bixbyite diindium trioxide, Ca replacing In (Ca_{In}), charge +1, spin 1, on the In site with 6 O at a mean 2.18 Å, about Ci symmetry, nucleus: In with 6 O at 2.12 to 2.32 Å, 4.81 Å from the atom with the most spin, mean of 2 alike | r2SCAN on HSE06 geometries (remark: a lower, rearranged state exists; the isotropic part lacks core polarization) | isotropic ¹¹⁵In hyperfine coupling a -41.5 MHz | axial ¹¹⁵In hyperfine coupling b (A∥ = a + 2b) 0.95 MHz
InGaZnO4 in P2/m, interstitial O, Ga and Zn ordered in rows, charge +1, spin 1/2, about Cs symmetry, nucleus: In with 6 O at 2.16 to 2.24 Å, 4.64 Å from the atom with the most spin | DFT-HSE06 (remark: the state is in doubt; the isotropic part lacks core polarization) | isotropic ¹¹⁵In hyperfine coupling a -10.3 MHz | axial ¹¹⁵In hyperfine coupling b (A∥ = a + 2b) 0.20 MHz